Calculated properties

compound	symmetry	method	result
SnIn₂ZnO₆	P6̄m2	HSEsol	calculated lowest direct band-gap energy E_dir 0.173 eV
GaAlSb2	Pmn21	DFT (PBE)	crystallographic density D_x 4.709 g cm⁻³; average nearest-neighbor distance 2.688 Å; a 4.400 Å; b lattice parameter 8.799 Å; c-axis length 6.198 Å; average nearest-neighbor distance at the 4-coordinate Sb site 2.691 Å